Computed values

Compound & Symmetry & Case & Method & Remark & Result \\
\hline
(0001) surface of titanium carrying 3.4 I per nm² on the terrace & - & etch step *TiI2 + *I → TiI3(g) (the Ti is an adatom, and takes I from the terrace), simulation cell with a 1.19 nm² cross-section parallel to the surface & RPBE//r2SCAN+rVV10 & not checked against measurements; its electronic state is in doubt; r2SCAN+rVV10's magnetism here may be an artefact; the open-shell product is less sure; the saddle may be that of another motion & max_(i<j) (E$_j$ − E$_i$) along the reaction path, including desorption 3.63 eV \\
monoclinic hafnium dioxide & - & complex formed by copper in an interstitial position and an indium substitutional on hafnium, charge +1, spin 1/2, about C1 symmetry, nucleus: O with 1 Cu at 1.90 Å, 2 Hf at 2.09 to 2.17 Å and 1 In at 2.25 Å, 1.9 Å from the atom with the most spin & r2SCAN on HSE06 geometries & in a test radical the isotropic part was over 25% off the all-electron value & isotropic ¹⁷O HFCC -37.5 MHz; ¹⁷O anisotropic HFCC A$_{aniso}$ (A∥ = A$_{iso}$ + 2A_aniso) -18.8 MHz \\
Cl-substituted 2H-MoS$_2$ (P63/mmc, 1.56% of S replaced, N_Cl = 5.8×10²⁰ cm⁻³) & - & bulk vdW solid, neutral dopant array, undoped-host lattice parameters from r2SCAN+rVV10, site point group m, SOC off & LAK on r2SCAN+rVV10 geometries & not checked against measurements; another form is close in energy, and other methods may prefer it & ΔE on doping (lowest sublevel of the split CB edge, majority spin) -0.051 eV; spectral weight (lowest level of the split CB edge, majority spin) 55 %; doping-induced shift of the second-lowest sublevel of the split conduction band edge (majority spin) 0.062 eV; w$_2$ of the split conduction band minimum (majority spin) 34 % \\
monoclinic zirconium oxide & - & nitrogen in an interstitial position, total magnetization (μB): 1 for q = 0, 0 for q = -1, metastable minimum for q = 0 & HSE06 hybrid DFT & one charge is never the lowest (negative U); the host also self-traps holes; such energies were too low in their lab check & vertical emission energy for radiative hole capture at charge state -1 0.98 eV; E$_{opt}$ (vertical), hole photoionization to the valence band from charge 0 4.02 eV \\
(110) surface of tantalum carrying 0.8 Cl per nm² on the terrace & - & etch step *Ta + *Cl → TaCl(g) (the Ta is an adatom, and takes Cl from the terrace), simulation cell with a 1.23 nm² cross-section parallel to the surface & transition-state theory on r2SCAN+rVV10 & not checked against measurements; a higher saddle may lie on the way; the products lie above the transition state & log10[k(25 °C)/s⁻¹] for crossing the barrier -0.9; log10[k(250 °C)/s⁻¹] for crossing the barrier 5.0; log10[k(600 °C)/s⁻¹] for crossing the barrier 8.2 \\
hydrogen-passivated Ge(100)-2×1 surface with one hydrogen atom on each dimer atom & - & etch step (*Ge)2(*GeH)Ge• + CCl4(g) → (*Ge)2(*GeH)GeCl + CCl3(g) (the dangling bond taking Cl from CCl4), computational cell spanning 1.28 nm² in the surface plane & r2SCAN+rVV10 & - & zero-point contribution to the activation barrier measured from the adsorbed reactant -0.01 eV; ΔE$_{ZPE}$ of the transition state vs. separated reactants -0.01 eV; ΔZPE_ads (before reaction) 0 eV; zero-point energy correction to the reaction energy from separated reactants to separated products -0.02 eV \\
single Mo adatom at a B step (with a triangular microfacet) of fcc Co(111) & - & - & RPBE & the same calculation in r2SCAN+rVV10 missed its lab check on metal adatoms; functionals disagree on its spin; one such structure, met by chance & adsorption energy from the free atom, once it has entered or rearranged the surface -4.109 eV \\
tungsten & Pm-3n & iridium hopping between interstitial positions & optB86b-vdW on r2SCAN geometries & not checked against measurements; activation energies built on it missed their lab check & migration barrier in all three dimensions 0.47 eV \\
MoCp2 adsorbed on Si-terminated Mo5Si3(110) & - & - & rev-vdW-DF2 & this method missed its lab check & formation energy relative to Mo(s), CH$_4$(g) and H$_2$(g) 9.90 eV \\
unpassivated β-Si$_3$N$_4$(0001) & - & reaction WF5* → WF4* + F* (further dissociation; following WF6 → WF5* + F*; the grafted W is bonded to three N of the surface), cell cross-section 1.50 nm² parallel to the surface & rev-vdW-DF2//r2SCAN+rVV10 & not checked against measurements; the starting surface has a lower form & energy of the products relative to the reactants -1.91 eV; ΔE$_{rxn}$, product at the best site found -2.07 eV \\
fluorine-passivated Si(100)-2×1 surface with a single F on every dimer atom & - & F atom (in F4S, which has no bond to the surface; bonded to S; F-S 1.75 Å; one of 2 alike) of reacted SF6 (split into F4S (with no bond to the surface) and 2 × F (on Si)), at a coverage of 0.85/nm² & r2SCAN ΔSCF on r2SCAN+rVV10 geometries & not checked against measurements; other products may be lower & F 1s core-electron binding energy shift (ΔCEBE) relative to F bound to S in an isolated SF$_6$ molecule -3.77 eV; initial-state component of the F 1s binding energy shift with respect to F bound to S in gaseous SF$_6$ -1.11 eV; core-hole screening part of the F 1s CLS relative to F bonded to S in an isolated SF$_6$ molecule -2.66 eV \\
rutile titania & - & ruthenium substitutional on titanium, charge +1, spin 3/2, about D2h symmetry & HSE06 hybrid DFT & - & total oxygen spin population 0.88 electrons; total ruthenium spin population 2.08 electrons; total titanium spin population 0.04 electrons \\